Calculated properties

crystal & symmetry & system & method & remark & E$_{vac}$ − E$_{VBM}$ [eV] & measured \\
\hline
rutile HfO2 & P42/mnm & (100) surface, 12.1 Å film & HSE06@PBE & - & 8.96 & - \\
CLaLi$_3$Se & P3m1, No. 156 & (11-20) surface, 10.1 Å thick & AM05 & - & 2.58 & - \\
ScGe2SbSe5 & P3m1 & sheet, 1 layer & LDA & doubtful & 6.41 & - \\
InS$_2$Sb$_3$Se$_4$ & - & 2D form & PBEsol & doubtful & 5.24 & - \\
PtS2 & P-3m1 & sheet, 1 layer & PBE & - & 6.36 & - \\
In$_5$N$_2$P$_3$ & Imm2, No. 44 & (100) surface, 5.8 Å thick & PBE & - & 5.01 & - \\
α-cristobalite O$_2$Si & - & (001) surface, 10.6 Å thick & PBE+D3(BJ) & - & 8.10 & O2Si (amorphous): ionisation energy 9.4 eV \\
ordered ZnS$_{0.75}$Te$_{0.25}$ & P3m1, No. 156 & (11-20) surface, 3.9 Å thick & r2SCAN & - & 6.16 & - \\
rock-salt ScN & Fm-3m & (001) surface, 13.5 Å film & PBE & - & 3.58 & - \\
CrPS$_4$ & C2/m, No. 12 & 2D form, 1L & LDA & - & 5.77 & - \\
Hf$_2$S$_3$Se$_5$Sn$_2$ & Cm, No. 8 & 2D form, 2-layer-thick film & rev-vdW-DF2 & doubtful & 6.15 & - \\
BaCa2S3 & P-3m1 & (11-20) surface, 8.3 Å film & PBEsol & - & 4.27 & - \\
AlGaPSb & R3m, No. 160 & (11-20) surface, 6.3 Å thick & r2SCAN & - & 5.28 & - \\
S$_4$Se$_4$SiSn$_3$ & - & 2D form & LDA & doubtful & 6.33 & - \\
MoSSe$_3$W & - & 2D form & LDA & doubtful & 5.31 & - \\
ordered CdSe$_{0.25}$Te$_{0.75}$ & Cm, No. 8 & (010) surface, 9.2 Å thick & PBE & - & 5.48 & - \\